Compound & Space group & Functional & Energy of formation [eV per atom] & experiment \\
\hline
RhCoZr$_{2}$As$_{2}$ & Pm & r2SCAN meta-GGA & -1.01 & - \\
Ra(OH)At·4H$_{2}$O & P-1 & r2SCAN+rVV10 & -1.30 & - \\
Sn$_{2}$(OH)$_{2}$Cl$_{6}$·5H$_{2}$O & C2/c & r2SCAN+rVV10 & -1.19 & - \\
PdNi$_{2}$Mg$_{8}$ & C2/m & r2SCAN meta-GGA & -0.16 & - \\
C$_{36}$H$_{34}$O$_{2}$ & P-1 & r2SCAN+rVV10 & -0.06 & - \\
Y6GaTe3Se2 & C2/m & r2SCAN+rVV10 & -1.66 & - \\
NiBiBa$_{2}$O$_{6}$ & Fm-3m & r2SCAN+U & -1.91 & - \\
ZrMnBa$_{2}$O$_{6}$ & Fm-3m & r2SCAN+U & -3.09 & - \\
K$_{12}$O$_{3}$SI$_{4}$ & Im-3m & r2SCAN+rVV10 & -1.41 & - \\
spinel Fe$_{2}$CaO$_{4}$ & - & r2SCAN+U & -2.11 & Fe2CaO4 (Pnma): formation enthalpy -1479.5 kJ/mol (298 K) \\
CaSHBr & P6$_{3}$mc & r2SCAN+rVV10 & -1.52 & - \\
HfRbCsF$_{6}$ & P-31c & r2SCAN meta-GGA & -3.67 & - \\
Ga$_{4}$Pd$_{4}$La$_{3}$ & Immm & r2SCAN meta-GGA & -0.88 & - \\
SrPbSn2Cl8 & P-1 & r2SCAN+rVV10 & -1.65 & - \\
Sn$_{2}$UTl$_{3}$S$_{6}$ & C2/m & r2SCAN+rVV10 & -0.83 & - \\
LaYMgAg & F-43m & r2SCAN meta-GGA & -0.13 & - \\
CaNiAgGe & P4/nmm & r2SCAN meta-GGA & -0.36 & - \\
Yb4Hf3O12 & P-1 & r2SCAN meta-GGA & -3.65 & - \\
Sr2MgSbO6 & R-3 & r2SCAN meta-GGA & -2.48 & - \\
Bi$_{3}$Se$_{3}$S & P2$_{1}$/m & r2SCAN+rVV10 & -0.32 & - \\
InY$_{6}$Se$_{5}$ & C2/m & r2SCAN+rVV10 & -1.81 & - \\
C$_{16}$H$_{12}$I$_{2}$N$_{4}$ & P2$_{1}$/c & r2SCAN+rVV10 & 0.11 & - \\
Ga$_{3}$Ir$_{2}$Ba$_{4}$ & C2/m & r2SCAN meta-GGA & -0.45 & - \\
Ir$_{4}$TaSr$_{2}$Ge$_{3}$ & P-4m2 & r2SCAN meta-GGA & -0.65 & - \\
PdNi$_{3}$TiZrHfAs$_{4}$ & Pm & r2SCAN meta-GGA & -0.80 & - \\
ordered HfSb$_{0.5}$As$_{0.5}$ & R3m & r2SCAN meta-GGA & -0.87 & - \\
MoPuPaO$_{6}$ & P-31c & r2SCAN meta-GGA & -3.09 & - \\
SrCu5Au7 & Imm2 & r2SCAN meta-GGA & -0.22 & - \\
PuBe$_{2}$KCl$_{8}$ & R-3 & r2SCAN+rVV10 & -2.04 & - \\
C$_{18}$H$_{34}$B$_{2}$FeN$_{2}$ & P-1 & r2SCAN+rVV10 & -0.10 & - \\
Dy$_{5}$B$_{2}$O$_{6}$F$_{9}$ & C2/c & r2SCAN meta-GGA & -4.01 & - \\
HfCu$_{3}$LiS$_{4}$ & P-43m & r2SCAN meta-GGA & -0.94 & - \\